Simulation summary

reaction AlH(CH3)2* → AlH(CH3)* + CH3* on Al/Ni-terminated NiAl(110) precovered with 8.5 CO per nm², A = 0.94 nm² | rev-vdW-DF2 | r(Al···C) of the scissile bond in the transition structure: 2.42 Å | ν‡ (magnitude of the imaginary frequency, fixed slab): 96 cm⁻¹ | q_Bader(ads) at the TS: 0.15 e | zero-point energy contribution to the forward activation barrier: 0.00 eV